Calculated properties

## Ni2Sb2Se5 [C2/m, No. 12]
r2SCAN+rVV10 results
density: 6.28 g/cm³
energy above competing phases: 54 meV/atom
cohesive energy: 3.49 eV/atom

## W3Sn2 [Pmmn, No. 59]
r²SCAN results
density: 12.64 g/cm³
energy above competing phases: 81 meV/atom
cohesive energy: 6.00 eV/atom
states at Fermi level: 0.43 per eV per atom